Compound	Space group	Functional	Remark	Energy of formation [eV/atom]
InNaSe2	P-3m1	PET-OMat-S (machine-learned potential)	-	-0.8
AsBi3Nb2Ta2	Pmm2	PET-OMat-S (machine-learned potential)	-	0.3
O4SnTi	I-4m2	mBEEF	-	-2.5
wolframite-type ScNbO4	P2/c	WC	doubtful: it includes the strain energy of another functional's geometry	-3.3
Ti3S5Se	P3m1	LDA	doubtful: it includes the strain energy of another functional's geometry	-1.3
RuTi3	Fm-3m	r2SCAN	doubtful: the cells may be in different spin or electronic states, so their differences needn't come from the stated change	-0.3
Sr2LaAgF8	I4/mmm	r2SCAN	-	-3.8
TaSi	I41/amd	PBEsol	-	-0.3
AsAu4BiIn2	I4/mmm	HSE06	doubtful: it relaxed to a cell whose proportions differ from the given one's by over 8%	0.0
BaFeLa2	R3m	RPA@r²SCAN	-	0.2
InGa3AlAs5	R3m	r²SCAN+D3(BJ)	-	-0.4
GaInO8V2	C2/m	HSE06	-	-2.2